DFT results

Calculations on the 24 Zn atoms in amorphous-phase InGaZnO$_4$ (defect-free quenched configuration #8) with r2SCAN (remark: such values missed their lab check; a learned potential made the glass) yield a mean size of the quadrupole coupling C_Q of ⁶⁷Zn (over all) of 24.1 MHz, a mean size of the quadrupole coupling C_Q of ⁶⁷Zn (over the 19 bonded to 4 O) of 23.0 MHz and a mean size of the quadrupole coupling C_Q of ⁶⁷Zn (over the 4 bonded to 5 O) of 21.7 MHz.